Calculated properties

We ran HSE06 on r2SCAN geometries on an H atom (neighbours Ga at 1.60 Å (which has 3 O), Zn at 1.96 Å (3 O); nearest O at 2.67 and 2.73 Å) at an O vacancy holding one H (charge -1; as H on metal; the missing O was bonded to 1 In, 1 Ga and 1 Zn; nearest metals Ga at 1.8 Å, Zn at 2.1 Å, In at 2.6 Å, Zn at 3.0 Å and Ga at 3.2 Å) in non-crystalline In–Ga–Zn oxide with [In]:[Ga]:[Zn] = 1:2:1 (remark: such values missed their lab check, which had only other elements; a learned potential made the glass; it may ionize in a larger cell; metals trap two of the electrons, and in HSE06 such forms are almost never as stable as charge +1) and found that its quadrupole coupling C_Q of ²H is 0.078 MHz and its field-gradient asymmetry η is 0.12.
When the reaction Al(CH3)2Cl* → Al(CH3)Cl* + CH3* on Al/Ni-terminated NiAl(110) precovered with 3.0 (EtCp) per nm² (lateral cell area: 1.64 nm²) is calculated with r2SCAN+rVV10//rev-vdW-DF2 (remark: the same calculation in rev-vdW-DF2 missed its lab check on clean surfaces' barriers; it may split as it lands), the activation barrier from the adsorbed reactant is 1.72 eV.